Calculated properties

With r²SCAN, we obtain for a Zn atom (neighbours O at 1.93, 1.98 and 2.00 Å; H at 1.70 Å; nearest metal Ga at 2.98 Å; 1.7 Å from the defect) at an O vacancy holding one H (charge -1; as H on metal; the missing O was bonded to 2 Ga and 1 Zn; nearest metals Ga at 1.3 Å, Ga at 1.7 Å, Zn at 2.1 Å, Ga at 3.0 Å and Ga at 3.5 Å) in a-InGaZnO (In:Ga:Zn = 1:4:1) (remark: not checked against measurements; a learned potential made the glass; metals trap two of the electrons, and in HSE06 such forms are almost never as stable as charge +1; without the cell's charged background, about 0.2 eV higher per unit of positive charge; with the core hole its sign may differ) a Zn 1s binding energy shift in the initial-state approximation, relative to the Zn mean in the pristine film of 0.48 eV and an initial-state chemical shift of the Zn 1s XPS binding energy from the same atom's defect-free value of 0.79 eV.
With PBEsol ΔSCF on r2SCAN+rVV10 geometries, we obtain for an F atom (in CF2; bonded to C; one of 2 alike) of reacted CF2 (inserted into a surface Si-O bond) on non-crystalline SiO$_2$ carrying 4.1 fluorine atoms per nm² of surface (coverage 0.69 per nm²) (remark: not checked against measurements; one small patch, and a learned potential made the glass; the surface is metastable, as it has a lower form; other products may be lower) a ΔBE(F 1s) vs. F bonded to C in CF$_2$(g) of -2.71 eV.
Calculations on an ordered monolayer of the alkene C13H27N (Si-H* + R-CH=CH2 → Si-CH2CH2R*, R = 11-aminoundecyl) on H-capped Si(111) (every first-layer Si bearing a single H) (3.91 molecules per nm², 2 per cell) with r2SCAN+rVV10 on rev-vdW-DF2 geometries (remark: this kind of calculation missed its lab check; such changes were mostly too negative) yield a coating-induced vacuum level shift without band bending of -1.52 eV.
With PBEsol (partly with r2SCAN force constants) + T-matrix, we obtain for the point defect Si$_{\mathrm{In}}$ in ZnInGaO$_4$ (No. 160) (ordered model, charge +1) (remark: not checked against measurements; the defect's scattering is probably a little low; a charged defect's resonance can depend on the cell's size; the real, disordered material conducts heat much less well) a ν$_{res}$, lowest resonant scattering frequency of phonons, sharp or broad, from phase shifts of 2.4 THz.
With HSE06 on r2SCAN geometries, we obtain for an O atom (bonded to 3 In and 1 Zn; 3.83 Å from the defect) at an O vacancy with one H 2.8 Å away (charge -1; as H on metal; the missing O was bonded to 1 In, 1 Ga and 2 Zn; the metals nearest to the vacant site are Ga at 1.5 Å, In at 1.8 Å, Zn at 2.7 Å, Zn at 2.9 Å and Zn at 3.0 Å) in a-InGaZnO (In:Ga:Zn = 3:1:2) (remark: such values missed their lab check; a learned potential made the glass; it may ionize in a larger cell; metals trap two of the electrons, and in HSE06 such forms are almost never as stable as charge +1) a ¹⁷O C_Q of 4.01 MHz.
Calculations on Si at the Cu(001)/TiN(001) coincidence interface (substituting for Cu 1.6 Å from the interface plane, one solute atom per 0.83 nm², matched at 13:9 surface cells, rotated by 33.7°, TiN strained by 1.5% and 1.5%) with r²SCAN (remark: not checked against measurements; an idealized interface, with no sites tried inside the TiN) yield an E$_{seg}$ relative to a substitutional site in bulk Cu (negative if bound) of -0.34 eV.
With LDA on rescaled PBEsol geometries, we obtain for the (243) face of Co (No. 225) (unreconstructed, vicinal to (111)) (remark: not checked against measurements) an E$_{vac}$ − E$_F$ of 4.96 eV. When Co (fcc, Fm-3m) is measured, the work function is 5 eV.
With rev-vdW-DF2, we obtain for SiI$_2$OCH$_3$* dissociation into CH$_3$O* + SiI$_2$* on the silicon-terminated (210) surface of HfSi (b < c < a setting) (remark: this method missed its lab check) an activation barrier relative to the adsorbed reactant of 0.63 eV.
Calculations on gas-phase abstraction from RhH(CO)$_4$ by atomic bromine to form Rh(CO)$_4$ and HBr with PBE0-D3(BJ)//ωB97X-D3(BJ) (remark: the same calculation in ωB97M-V missed its lab check on transition metals' reaction enthalpies) yield a 298 K reaction enthalpy of -86.8 kJ mol⁻¹.
With r2SCAN on HSE06 geometries, we obtain for the S$_{\mathrm{O}}$–Si$_{\mathrm{Hf}}$ pair in baddeleyite-type HfO$_2$ (charge -1, spin 1/2, on the O site with 4 Hf at a mean 2.20 Å, about C1 symmetry) (remark: this charge is never the stable one) a net spin magnetization summed over all Hf sites of 0.20 electrons, a net spin magnetization summed over all O sites of 0.28 electrons, a net spin magnetization summed over all S sites of 0.14 electrons and a net spin magnetization summed over all Si sites of 0.39 electrons.
Calculations on the gas-phase abstraction Ru(EtCp)2 + F → Ru(cyclo[C(CHCH3)CHCHCHCH])(EtCp) + HF with ωB97M-V//ωB97X-D3(BJ) (remark: this method missed its lab check on transition metals' reaction enthalpies) yield a 298 K reaction enthalpy of -181.7 kJ mol⁻¹, a Δ$_r$G(100 °C, 1 bar) of -194.2 kJ mol⁻¹, a Δ$_r$G(200 °C, 1 bar) of -197.7 kJ mol⁻¹, a Δ$_r$G(300 °C, 1 bar) of -201.1 kJ mol⁻¹ and a Δ$_r$G(400 °C, 1 bar) of -204.6 kJ mol⁻¹.
With r2SCAN+rVV10, we obtain for a free-standing (001) film of 6 cation layers cut from non-polar orthorhombic (Pbcn) ZrO2 (indexed on a 5.0 × 5.6 × 5.2 Å cell, with 1 H2O taken up on each face per 28 Å² cell) (remark: not checked against measurements; the Pbcn crystal isn't quite a minimum; it may have no barrier to the lower form; only metastable) a percent change in the distance between cation planes 1 and 2 with respect to the bulk (counting inward from each surface and averaging the two) of 2.1 %, a percent change in the distance between cation planes 2 and 3 with respect to the bulk (counting inward from each surface and averaging the two) of -0.4 % and a percent change in the distance between cation planes 3 and 4 with respect to the bulk (counting inward from each surface and averaging the two) of 1.2 %.